Relaxed structures from a DFT study of these cases:
- a C dangling bond (backed by three C, a C on a Si site of the top layer) with added SH near the interface of SiO2 on the polar faces of 4H-SiC (model 4)
- a C dangling bond (backed by three C, a C on a Si site of the top layer) near the interface of SiO2 on the polar faces of 4H-SiC (model 4)

They can include metastable forms and reference structures, such as a clean host or a free molecule. Learned potentials proposed many of the starting structures, and made any amorphous part.

A periodic cell (C92H8O62SSi118, charge +1, net moment 1 μB), relaxed in HSE06:
281
Lattice="11.0972 0 0 -0.4268 11.089 0 -0.2095 -0.4619 25.8273" pbc="T T T"
C 10.213 9.212 0.568
C 1.643 0.392 0.732
C 9.736 1.124 0.736
C 6.71 1.919 0.705
C 0.761 3.33 0.729
C 8.883 4.122 0.667
C 7.173 9.963 0.683
C 3.768 2.574 0.85
C 5.92 4.715 0.824
C 2.943 5.533 0.798
C -0.043 6.281 0.78
C 8.044 7.031 0.812
C 5.068 7.736 0.845
C 2.183 8.563 0.776
C 4.178 10.664 0.764
Si 6.315 0.151 1.269
Si 8.449 2.373 1.313
Si 1.68 6.791 1.323
Si 9.768 7.521 1.325
Si 0.802 9.745 1.325
Si 8.917 10.457 1.266
Si 3.347 0.84 1.394
Si 0.349 1.608 1.359
Si 2.477 3.817 1.372
Si 10.593 4.57 1.357
Si 7.625 5.304 1.393
Si 4.644 6.004 1.378
Si 6.768 8.24 1.395
Si 5.444 3.057 1.535
Si 3.839 8.97 1.533
C 6.349 0.128 3.207
C 0.362 1.598 3.248
C 8.469 2.349 3.225
C 1.661 6.79 3.235
C 9.763 7.524 3.232
C 0.793 9.724 3.228
C 8.91 10.46 3.192
C 3.353 0.845 3.282
C 2.489 3.812 3.271
C 10.601 4.557 3.25
C 7.623 5.293 3.28
C 4.655 6.016 3.279
C 6.774 8.257 3.279
C 5.476 3.059 3.367
C 3.808 8.985 3.366
Si 9.748 1.103 3.845
Si 1.64 0.361 3.873
Si 6.779 1.832 3.892
Si 3.757 2.572 3.918
Si 0.781 3.324 3.876
Si 8.902 4.061 3.881
Si 5.924 4.797 3.92
Si 2.931 5.542 3.872
Si -0.054 6.291 3.854
Si 8.06 7.024 3.88
Si 5.084 7.741 3.922
Si 2.073 8.498 3.892
Si 10.182 9.239 3.856
Si 7.201 9.986 3.854
Si 4.228 10.726 3.901
C 9.748 1.101 5.748
C -0.06 6.282 5.75
C 1.642 0.363 5.763
C 6.778 1.835 5.783
C 3.773 2.575 5.794
C 0.783 3.319 5.763
C 8.903 4.054 5.771
C 5.923 4.797 5.795
C 2.928 5.541 5.761
C 8.053 7.018 5.77
C 5.073 7.752 5.796
C 2.069 8.5 5.774
C 10.18 9.242 5.75
C 7.198 9.984 5.755
C 4.222 10.722 5.785
Si 8.052 0.608 6.404
Si 5.068 1.35 6.413
Si 2.062 2.093 6.394
Si 10.178 2.822 6.396
Si 7.203 3.561 6.41
Si 4.207 4.306 6.391
Si 1.217 5.045 6.375
Si 9.331 5.781 6.385
Si 6.346 6.521 6.41
Si 3.355 7.264 6.392
Si 0.36 8.007 6.385
Si 8.473 8.748 6.383
Si 5.498 9.485 6.405
Si 2.505 10.227 6.391
Si 10.603 10.965 6.381
C -0.066 -0.118 8.278
C 8.048 0.608 8.306
C 5.069 1.344 8.311
C 2.066 2.101 8.283
C 10.179 2.819 8.305
C 7.203 3.561 8.312
C 4.211 4.3 8.274
C 1.218 5.043 8.263
C 9.325 5.778 8.28
C 6.332 6.519 8.298
C 3.354 7.261 8.282
C 0.358 8.007 8.281
C 8.468 8.746 8.28
C 5.495 9.484 8.308
C 2.506 10.227 8.286
Si 1.648 0.377 8.882
Si 9.747 1.094 8.932
Si 6.774 1.84 8.935
Si 3.781 2.58 8.886
Si 0.787 3.333 8.909
Si 8.912 4.058 8.929
Si 5.911 4.789 8.905
Si 2.928 5.526 8.874
Si -0.062 6.269 8.879
Si 8.038 7.013 8.885
Si 5.056 7.759 8.913
Si 2.075 8.496 8.886
Si 10.174 9.25 8.886
Si 7.203 9.976 8.93
Si 4.21 10.706 8.929
C 2.932 5.51 10.748
C 1.653 0.389 10.758
C 9.738 1.089 10.844
C 6.772 1.842 10.845
C 3.783 2.573 10.766
C 0.785 3.339 10.815
C 8.916 4.062 10.839
C 5.902 4.781 10.8
C -0.057 6.267 10.755
C 8.03 7.01 10.757
C 5.051 7.76 10.812
C 2.075 8.491 10.768
C 10.177 9.254 10.768
C 7.204 9.978 10.836
C 4.208 10.699 10.845
Si 1.659 6.745 11.345
Si 9.755 7.51 11.315
Si 0.801 9.749 11.345
Si 3.357 0.872 11.402
Si 0.356 1.603 11.396
Si 5.461 3.056 11.425
Si 2.516 3.788 11.398
Si 7.608 5.286 11.407
Si 4.617 6.026 11.387
Si 6.771 8.25 11.42
Si 6.35 0.115 11.47
Si 8.48 2.345 11.485
Si 10.618 4.584 11.485
Si 3.753 8.967 11.468
Si 8.908 10.441 11.508
C 9.749 7.506 13.131
C 1.696 6.688 13.191
C 0.843 9.798 13.189
C 3.392 1.017 13.33
C 0.337 1.607 13.256
C 2.627 3.659 13.317
C 7.567 5.272 13.292
C 4.596 6.029 13.262
C 6.778 8.243 13.312
C 6.35 0.118 13.376
C 8.462 2.358 13.414
C 5.307 3.007 13.374
C 3.728 8.963 13.445
C 10.645 4.612 13.49
C 8.917 10.406 13.536
C 3.746 2.545 13.739
Si 1.643 0.411 13.843
Si 8.101 7.015 13.809
Si 0.828 3.281 13.942
Si 5.821 4.795 13.887
Si 2.932 5.473 13.881
Si -0.003 6.481 13.924
Si 5.091 7.707 13.915
Si 1.893 8.421 13.917
Si 10.344 9.098 13.925
Si 4.198 10.723 13.932
Si 9.771 1.096 13.988
Si 6.744 1.851 14.011
Si 8.863 4.118 14.019
Si 7.138 9.93 14.056
C 0.377 8.014 15.135
O 8.439 6.984 15.417
O 1.509 0.47 15.498
S 3.731 2.596 15.543
O 5.66 4.918 15.517
O 2.823 5.429 15.519
O 5.374 7.516 15.529
O 10.044 1.186 15.621
O 6.897 1.952 15.646
O 0.85 3.015 15.589
O 8.614 4.362 15.642
O 4.239 10.672 15.594
O 6.75 9.873 15.684
H 4.14 1.315 15.782
Si 0.443 1.53 16.167
H 0.377 8.073 16.215
Si 8.468 5.761 16.484
Si 5.621 6.231 16.497
Si 5.444 10.212 16.615
Si 2.904 5.545 17.137
Si 6.729 1.87 17.256
O 7.051 6.038 17.28
O 9.795 5.764 17.388
O 6.196 0.39 17.546
O 1.446 6.139 17.523
O 4.315 6.311 17.455
O 5.537 2.906 17.616
O 0.566 1.454 17.747
O 4.857 9.213 17.759
O 3.217 4.183 17.963
O 8.013 2.012 18.229
Si -0.021 6.237 18.237
O -0.353 7.788 18.568
Si 4.486 3.485 18.712
O 10.505 10.399 19.14
Si 0.245 0.887 19.227
Si 4.572 9.635 19.321
O 3.931 -0.245 19.457
O 3.765 2.301 19.481
O 0.059 5.261 19.54
Si -0.022 8.968 19.625
O 5.419 4.35 19.715
O 10.122 1.788 19.803
Si 8.503 1.967 19.798
O 1.578 9.017 19.764
O 5.955 10.018 20
O 1.597 0.97 20.107
Si 3.213 0.991 20.202
O 2.253 6.481 20.23
O 4.019 8.382 20.186
O 7.929 3.376 20.392
Si 2.523 8.032 20.63
O 7.963 0.756 20.738
Si 1.086 5.471 20.758
Si 6.464 3.898 20.889
O 8.238 9.271 20.946
O 10.564 8.508 21.087
Si 7.057 10.343 21.097
O 1.8 4.169 21.404
O 5.812 2.603 21.592
O 3.655 1.105 21.762
O 8.581 6.759 21.751
Si 9.15 8.271 21.812
O 6.569 5.14 21.904
O 0.388 6.197 22.021
O 2.143 8.214 22.206
Si 4.58 2.185 22.527
O 6.533 10.068 22.608
Si 7.501 6.118 22.78
O 3.795 3.54 22.927
Si 2.438 4.377 22.901
Si 1.379 7.03 23.028
O 2.592 5.955 23.304
O 6.637 7.385 23.392
O 9.193 8.583 23.413
Si 6.239 8.949 23.75
O 5.205 1.575 23.896
O 8.243 5.188 23.921
O 4.635 9.033 23.976
O 0.976 1.425 24.134
O 7.655 2.564 24.073
O 10.124 3.272 24.116
O 1.489 3.904 24.09
O -0.011 10.059 24.096
O 2.97 -0.34 24.171
O 0.327 7.47 24.175
Si 10.377 8.684 24.527
Si 8.656 3.742 24.603
Si 1.472 0.006 24.705
Si 0.472 2.846 24.709
Si 6.273 2.291 24.883
Si 3.462 9.626 24.903
O 7.028 9.464 25.07
O 2.447 8.336 25.233
O 5.745 3.843 25.252
H 9.535 0.676 25.464
H 2.765 5.08 25.535
H -0.255 5.808 25.514
H 7.796 6.562 25.55
H 3.628 2.121 25.585
H 4.796 7.284 25.581

A periodic cell (C92H8O62SSi118), relaxed in HSE06:
281
Lattice="11.0972 0 0 -0.4268 11.089 0 -0.2095 -0.4619 25.8273" pbc="T T T"
C 10.215 9.211 0.565
C 1.646 0.39 0.729
C 9.737 1.121 0.732
C 6.71 1.917 0.702
C 0.763 3.328 0.724
C 8.885 4.119 0.666
C 7.176 9.961 0.687
C 3.77 2.572 0.846
C 5.921 4.713 0.82
C 2.945 5.532 0.793
C -0.042 6.279 0.776
C 8.045 7.03 0.81
C 5.07 7.734 0.843
C 2.185 8.561 0.774
C 4.18 10.662 0.762
Si 6.317 0.149 1.269
Si 8.45 2.37 1.312
Si 1.681 6.789 1.321
Si 9.769 7.519 1.323
Si 0.805 9.743 1.323
Si 8.919 10.456 1.267
Si 3.349 0.839 1.392
Si 0.35 1.606 1.357
Si 2.479 3.815 1.37
Si 10.595 4.568 1.355
Si 7.626 5.302 1.39
Si 4.645 6.003 1.377
Si 6.77 8.238 1.398
Si 5.445 3.055 1.532
Si 3.841 8.968 1.532
C 6.349 0.127 3.204
C 0.362 1.597 3.243
C 8.469 2.348 3.221
C 10.602 4.556 3.245
C 1.662 6.79 3.231
C 9.764 7.523 3.227
C 0.794 9.723 3.224
C 8.911 10.459 3.189
C 3.353 0.844 3.277
C 2.489 3.811 3.265
C 7.623 5.292 3.276
C 4.655 6.015 3.275
C 6.774 8.256 3.277
C 5.476 3.058 3.363
C 3.808 8.985 3.362
Si 9.748 1.102 3.845
Si 1.64 0.36 3.872
Si 6.779 1.831 3.892
Si 3.757 2.572 3.917
Si 0.781 3.323 3.875
Si 8.902 4.06 3.88
Si 5.924 4.796 3.919
Si 2.93 5.541 3.871
Si -0.054 6.29 3.853
Si 8.061 7.024 3.879
Si 5.084 7.74 3.922
Si 2.074 8.497 3.891
Si 10.182 9.238 3.855
Si 7.202 9.985 3.854
Si 4.229 10.726 3.901
C 9.747 1.102 5.743
C -0.062 6.282 5.744
C 10.178 9.242 5.745
C 7.197 9.984 5.75
C 1.641 0.363 5.757
C 6.777 1.835 5.778
C 3.772 2.575 5.788
C 0.782 3.319 5.757
C 8.902 4.054 5.765
C 5.923 4.797 5.79
C 2.927 5.541 5.754
C 8.052 7.019 5.764
C 5.071 7.752 5.791
C 2.068 8.5 5.769
C 4.221 10.723 5.779
Si 8.051 0.608 6.404
Si 5.067 1.35 6.414
Si 2.061 2.093 6.394
Si 10.178 2.822 6.396
Si 7.202 3.561 6.411
Si 4.206 4.306 6.391
Si 1.216 5.045 6.374
Si 9.33 5.781 6.385
Si 6.345 6.521 6.409
Si 3.354 7.264 6.391
Si 0.358 8.007 6.383
Si 8.472 8.749 6.383
Si 5.497 9.486 6.406
Si 2.504 10.228 6.391
Si 10.601 10.966 6.38
C -0.069 -0.116 8.271
C 8.046 0.61 8.299
C 5.066 1.346 8.305
C 2.065 2.102 8.276
C 10.177 2.82 8.298
C 7.201 3.561 8.305
C 4.21 4.3 8.268
C 1.215 5.044 8.257
C 9.322 5.779 8.273
C 6.33 6.521 8.289
C 3.351 7.261 8.275
C 0.355 8.008 8.273
C 8.464 8.749 8.274
C 5.492 9.486 8.302
C 2.504 10.229 8.279
Si 1.645 0.38 8.882
Si 9.744 1.096 8.934
Si 6.771 1.84 8.939
Si 3.778 2.581 8.892
Si 0.785 3.333 8.911
Si 8.91 4.059 8.929
Si 5.909 4.791 8.905
Si 2.927 5.525 8.875
Si -0.064 6.27 8.877
Si 8.035 7.016 8.884
Si 5.054 7.76 8.912
Si 2.072 8.497 8.883
Si 10.17 9.252 8.885
Si 7.199 9.98 8.934
Si 4.208 10.709 8.933
C 1.647 0.391 10.748
C 2.929 5.509 10.741
C -0.06 6.269 10.745
C 8.026 7.016 10.75
C 9.733 1.092 10.837
C 6.769 1.843 10.835
C 3.78 2.574 10.763
C 0.782 3.341 10.806
C 8.913 4.064 10.83
C 5.901 4.786 10.786
C 5.048 7.762 10.802
C 2.069 8.491 10.755
C 10.172 9.258 10.759
C 7.196 9.985 10.835
C 4.204 10.702 10.837
Si 1.657 6.745 11.34
Si 9.753 7.513 11.309
Si 0.798 9.752 11.338
Si 3.351 0.872 11.412
Si 0.352 1.607 11.398
Si 5.461 3.06 11.433
Si 2.513 3.785 11.412
Si 7.605 5.29 11.401
Si 4.614 6.027 11.384
Si 6.765 8.256 11.419
Si 6.339 0.123 11.485
Si 8.472 2.347 11.486
Si 10.616 4.585 11.484
Si 3.747 8.97 11.462
Si 8.903 10.445 11.509
C 9.746 7.512 13.122
C 1.694 6.686 13.181
C 0.838 9.799 13.175
C 3.384 1.017 13.322
C 0.328 1.612 13.25
C 5.297 3.014 13.348
C 2.629 3.653 13.323
C 7.567 5.279 13.28
C 4.593 6.033 13.254
C 6.772 8.251 13.308
C 6.335 0.127 13.394
C 8.449 2.364 13.405
C 3.719 8.964 13.413
C 10.643 4.615 13.475
C 8.911 10.41 13.525
Si 1.637 0.416 13.845
C 3.771 2.549 13.762
Si 8.096 7.022 13.799
Si 5.818 4.791 13.866
Si 2.929 5.459 13.875
Si -0.005 6.481 13.91
Si 5.078 7.717 13.904
Si 1.893 8.422 13.898
Si 10.344 9.104 13.916
Si 9.758 1.104 13.986
Si 6.72 1.87 14.033
Si 0.833 3.282 13.952
Si 8.864 4.12 14.009
Si 4.175 10.727 13.963
Si 7.131 9.942 14.064
C 0.376 8.015 15.121
O 8.439 7.001 15.407
O 1.423 0.425 15.485
O 5.691 4.95 15.502
O 2.826 5.461 15.512
O 5.367 7.538 15.52
O 10.006 1.18 15.618
S 3.803 2.328 15.554
O 0.758 3.028 15.588
O 8.625 4.384 15.632
O 4.213 10.479 15.586
O 6.986 1.977 15.656
O 6.778 9.885 15.698
H 4.438 3.467 15.815
Si 0.414 1.531 16.152
H 0.383 8.077 16.202
Si 8.472 5.778 16.472
Si 5.63 6.257 16.487
Si 5.435 10.187 16.603
Si 2.918 5.535 17.124
Si 6.737 1.857 17.247
O 7.06 6.067 17.276
O 9.796 5.784 17.387
O 4.326 6.313 17.448
O 6.13 0.402 17.509
O 1.461 6.127 17.532
O 0.534 1.455 17.737
O 5.656 2.969 17.699
O 4.919 9.187 17.792
O 3.249 4.181 17.956
O 8.033 1.913 18.234
Si -0.01 6.241 18.226
O -0.33 7.795 18.568
Si 4.516 3.494 18.715
Si 0.248 0.897 19.218
O 10.512 10.404 19.155
Si 4.593 9.639 19.326
O 3.933 -0.257 19.453
O 3.803 2.298 19.476
O 0.061 5.274 19.542
Si -0.009 8.973 19.625
O 10.133 1.792 19.825
Si 8.51 1.948 19.794
O 5.38 4.383 19.77
O 1.59 9.024 19.779
O 5.954 10.058 20.03
O 1.611 0.984 20.086
Si 3.226 0.993 20.178
O 2.267 6.489 20.239
O 4.039 8.391 20.208
O 7.911 3.365 20.359
Si 2.541 8.039 20.637
O 7.996 0.761 20.785
Si 1.094 5.479 20.752
Si 6.46 3.896 20.888
O 8.232 9.258 20.949
O 10.569 8.507 21.087
Si 7.07 10.352 21.115
O 1.804 4.174 21.399
O 5.822 2.601 21.607
O 3.657 1.102 21.749
O 8.595 6.753 21.757
Si 9.157 8.268 21.809
O 6.592 5.124 21.92
O 0.398 6.198 22.023
O 2.155 8.216 22.216
Si 4.578 2.177 22.521
O 6.551 10.066 22.627
Si 7.517 6.111 22.785
O 3.787 3.527 22.934
Si 2.438 4.376 22.896
Si 1.389 7.03 23.028
O 2.6 5.951 23.308
O 6.649 7.377 23.399
O 9.199 8.582 23.412
Si 6.249 8.941 23.756
O 5.199 1.569 23.896
O 8.261 5.187 23.93
O 4.644 9.025 23.98
O 0.994 1.427 24.132
O 7.653 2.562 24.073
O 10.122 3.249 24.116
O 1.476 3.913 24.081
O -0.009 10.061 24.095
O 2.976 -0.347 24.168
O 0.334 7.471 24.176
Si 10.382 8.683 24.525
Si 8.659 3.734 24.605
Si 1.479 0.004 24.703
Si 0.476 2.843 24.705
Si 6.269 2.288 24.879
Si 3.468 9.621 24.901
O 7.036 9.454 25.076
O 5.743 3.842 25.248
O 2.451 8.332 25.231
H 9.535 0.672 25.461
H 2.767 5.079 25.53
H -0.253 5.806 25.509
H 7.796 6.563 25.548
H 3.63 2.119 25.581
H 4.8 7.282 25.579

A periodic cell (C92H8O62SSi118), relaxed in HSE06:
281
Lattice="11.0972 0 0 -0.4268 11.089 0 -0.2095 -0.4619 25.8273" pbc="T T T"
C 10.215 9.209 0.566
C 1.646 0.389 0.73
C 9.737 1.12 0.734
C 6.71 1.916 0.702
C 0.764 3.327 0.725
C 8.886 4.118 0.667
C 7.176 9.96 0.687
C 3.77 2.571 0.847
C 5.921 4.712 0.822
C 2.945 5.53 0.794
C -0.042 6.278 0.777
C 8.045 7.028 0.811
C 5.069 7.733 0.844
C 2.185 8.56 0.774
C 4.181 10.661 0.762
Si 6.317 0.148 1.27
Si 8.45 2.369 1.313
Si 1.681 6.787 1.321
Si 9.77 7.518 1.325
Si 0.804 9.742 1.324
Si 8.919 10.454 1.268
Si 3.349 0.837 1.393
Si 0.35 1.605 1.358
Si 2.479 3.814 1.371
Si 10.595 4.567 1.356
Si 7.626 5.301 1.392
Si 4.645 6.002 1.378
Si 6.77 8.237 1.398
Si 5.445 3.054 1.533
Si 3.841 8.967 1.533
C 6.349 0.126 3.205
C 0.362 1.596 3.244
C 8.469 2.346 3.222
C 10.602 4.555 3.247
C 1.662 6.788 3.232
C 9.764 7.521 3.229
C 0.794 9.722 3.225
C 8.911 10.457 3.19
C 3.354 0.843 3.279
C 2.489 3.809 3.267
C 7.623 5.29 3.277
C 4.655 6.014 3.276
C 6.775 8.254 3.278
C 5.476 3.057 3.364
C 3.808 8.983 3.363
Si 9.748 1.1 3.846
Si 1.64 0.359 3.873
Si 6.779 1.829 3.893
Si 3.758 2.57 3.919
Si 0.781 3.321 3.877
Si 8.903 4.058 3.881
Si 5.924 4.795 3.921
Si 2.931 5.539 3.872
Si -0.054 6.288 3.855
Si 8.061 7.022 3.881
Si 5.084 7.739 3.923
Si 2.074 8.496 3.892
Si 10.182 9.236 3.856
Si 7.201 9.983 3.855
Si 4.229 10.724 3.903
C 9.748 1.1 5.744
C -0.061 6.28 5.745
C 10.179 9.24 5.746
C 1.642 0.361 5.759
C 6.777 1.833 5.779
C 3.772 2.573 5.79
C 0.782 3.317 5.759
C 8.902 4.052 5.766
C 5.923 4.795 5.791
C 2.927 5.539 5.756
C 8.052 7.016 5.766
C 5.072 7.75 5.792
C 2.068 8.498 5.77
C 7.197 9.982 5.751
C 4.221 10.721 5.781
Si 8.052 0.606 6.405
Si 5.067 1.348 6.416
Si 2.062 2.091 6.396
Si 10.178 2.82 6.398
Si 7.202 3.559 6.412
Si 4.207 4.304 6.393
Si 1.216 5.043 6.376
Si 9.33 5.779 6.386
Si 6.345 6.519 6.411
Si 3.354 7.261 6.394
Si 0.359 8.005 6.385
Si 8.472 8.747 6.384
Si 5.497 9.484 6.407
Si 2.505 10.225 6.393
Si 10.602 10.964 6.382
C -0.068 -0.118 8.273
C 8.046 0.607 8.3
C 5.066 1.343 8.308
C 2.065 2.1 8.279
C 10.178 2.818 8.3
C 7.201 3.559 8.306
C 4.21 4.297 8.271
C 1.216 5.042 8.259
C 9.322 5.777 8.274
C 6.33 6.518 8.291
C 3.352 7.259 8.278
C 0.356 8.006 8.274
C 8.465 8.746 8.275
C 5.492 9.483 8.304
C 2.504 10.226 8.281
Si 1.647 0.377 8.886
Si 9.745 1.093 8.935
Si 6.772 1.838 8.94
Si 3.778 2.579 8.896
Si 0.786 3.331 8.914
Si 8.91 4.056 8.93
Si 5.909 4.788 8.908
Si 2.927 5.522 8.878
Si -0.064 6.268 8.878
Si 8.035 7.013 8.885
Si 5.054 7.757 8.915
Si 2.073 8.495 8.886
Si 10.171 9.25 8.886
Si 7.2 9.977 8.933
Si 4.208 10.706 8.935
C 2.929 5.506 10.744
C -0.06 6.266 10.746
C 1.649 0.39 10.752
C 9.734 1.089 10.838
C 6.769 1.841 10.835
C 3.78 2.571 10.767
C 0.782 3.338 10.81
C 8.913 4.061 10.83
C 5.9 4.781 10.79
C 8.027 7.011 10.751
C 5.048 7.758 10.806
C 2.071 8.489 10.759
C 10.174 9.255 10.76
C 7.198 9.98 10.833
C 4.205 10.699 10.84
Si 1.657 6.742 11.343
Si 9.753 7.511 11.31
Si 0.799 9.751 11.342
Si 3.353 0.871 11.42
Si 0.353 1.603 11.401
Si 5.46 3.056 11.439
Si 2.512 3.783 11.416
Si 7.604 5.285 11.404
Si 4.615 6.021 11.391
Si 6.766 8.252 11.421
Si 6.343 0.119 11.478
Si 8.472 2.345 11.485
Si 10.615 4.584 11.484
Si 3.749 8.966 11.465
Si 8.903 10.442 11.508
C 9.745 7.51 13.122
C 1.693 6.685 13.184
C 0.839 9.799 13.179
C 3.387 1.018 13.337
C 0.327 1.607 13.254
C 2.622 3.653 13.328
C 7.564 5.274 13.282
C 4.593 6.026 13.261
C 6.772 8.247 13.31
C 6.34 0.123 13.384
C 8.45 2.362 13.406
C 5.292 3.006 13.356
C 3.72 8.959 13.423
C 10.639 4.616 13.471
C 8.91 10.405 13.521
C 3.761 2.547 13.778
Si 8.096 7.016 13.799
Si 1.637 0.417 13.859
Si 5.814 4.78 13.886
Si 2.929 5.46 13.884
Si -0.007 6.479 13.912
Si 5.082 7.709 13.911
Si 1.889 8.42 13.903
Si 10.343 9.102 13.917
Si 4.181 10.721 13.94
Si 9.754 1.097 13.985
Si 6.721 1.87 14.02
Si 0.817 3.279 13.955
Si 8.861 4.121 14.012
Si 7.133 9.939 14.058
C 0.373 8.013 15.123
O 8.441 6.996 15.407
O 1.396 0.414 15.494
O 5.712 4.958 15.508
O 2.817 5.466 15.521
O 5.369 7.543 15.527
O 9.983 1.161 15.62
O 6.936 1.967 15.649
S 3.655 2.58 15.586
O 0.693 3.033 15.588
O 8.624 4.38 15.636
O 4.228 10.556 15.583
O 6.775 9.893 15.695
H 4.146 1.36 15.827
Si 0.388 1.527 16.153
H 0.378 8.074 16.204
Si 8.473 5.776 16.476
Si 5.638 6.254 16.488
Si 5.445 10.206 16.606
Si 2.923 5.545 17.134
Si 6.737 1.879 17.251
O 7.067 6.075 17.286
O 9.803 5.785 17.382
O 4.333 6.319 17.449
O 6.122 0.422 17.516
O 1.465 6.15 17.534
O 0.52 1.459 17.738
O 5.673 2.994 17.712
O 4.909 9.204 17.781
O 3.231 4.212 18.005
O 8.045 1.916 18.223
Si -0.008 6.246 18.226
O -0.341 7.797 18.576
Si 4.518 3.511 18.713
Si 0.245 0.902 19.221
O 10.513 10.409 19.162
Si 4.586 9.643 19.322
O 3.922 -0.259 19.45
O 3.818 2.289 19.453
O 0.066 5.273 19.537
Si -0.012 8.975 19.63
O 10.132 1.798 19.831
Si 8.51 1.951 19.789
O 5.371 4.392 19.784
O 1.586 9.021 19.78
O 5.948 10.063 20.025
O 1.612 0.998 20.081
Si 3.228 1.001 20.172
O 2.271 6.487 20.241
O 4.037 8.392 20.201
O 7.908 3.367 20.35
Si 2.54 8.038 20.636
Si 1.097 5.477 20.749
O 7.995 0.759 20.775
Si 6.46 3.898 20.888
O 8.224 9.253 20.947
O 10.567 8.515 21.094
Si 7.066 10.352 21.111
O 1.804 4.172 21.4
O 5.83 2.598 21.607
O 3.658 1.111 21.742
O 8.598 6.753 21.761
Si 9.154 8.27 21.812
O 6.597 5.122 21.926
O 0.398 6.198 22.018
O 2.156 8.216 22.215
Si 4.582 2.181 22.518
O 6.547 10.068 22.623
Si 7.519 6.112 22.788
O 3.795 3.534 22.928
Si 2.441 4.375 22.895
Si 1.387 7.029 23.026
O 2.596 5.951 23.309
O 6.649 7.379 23.398
O 9.195 8.586 23.414
Si 6.249 8.943 23.754
O 5.2 1.571 23.895
O 8.262 5.19 23.936
O 4.643 9.026 23.979
O 0.985 1.422 24.133
O 7.655 2.563 24.074
O 10.125 3.257 24.117
O 1.487 3.903 24.083
O -0.007 10.057 24.096
O 2.975 -0.346 24.168
O 0.331 7.468 24.173
Si 10.381 8.681 24.525
Si 8.66 3.736 24.607
Si 1.478 0.002 24.703
Si 0.477 2.842 24.706
Si 6.27 2.288 24.878
Si 3.467 9.621 24.901
O 7.034 9.458 25.075
O 5.744 3.841 25.249
O 2.45 8.332 25.231
H 9.535 0.671 25.462
H 2.767 5.077 25.532
H -0.254 5.804 25.511
H 7.796 6.56 25.549
H 3.63 2.118 25.582
H 4.799 7.281 25.58
